[SOGGA11] BiLaO4 (C2/c): calculated minimum direct band gap = 1.837 eV